We ran GAM on triclinic NaSr2InI4Br2 (space group P1, No. 1) (remark: doubtful: it includes the strain energy of another functional's geometry) and found that its mixing enthalpy with respect to R3 NaSr2InBr6 and R3 NaSr2InI6 is 5.168 meV atom⁻¹.

When tetragonal ordered Mg0.75Zn0.25O (space group P4/nmm, No. 129) (-0.75% biaxial strain in the (001) plane) is calculated with vdW-DF-cx, the ΔE vs. the undeformed cell is 1.000 meV atom⁻¹ and the average in-plane stress (tensile positive) is -2.219 GPa.

We ran PBEsol+DMFT on Ba2RuZnO6 (space group Fm-3m) (+2% uniaxial strain along [111]) (remark: not the ground state) and found that its maximum long-time d-shell magnetic moment in the paramagnetic phase is 1.350 μ_B, its max. d-shell μ_inst is 2.063 μ_B and its quasiparticle mass enhancement is 2.056.

When orthorhombic Mg5CdTeS2Se3 (space group Pmm2, No. 25) is calculated with r2SCAN meta-GGA, the atomic volume is 21.0 Å³ per atom.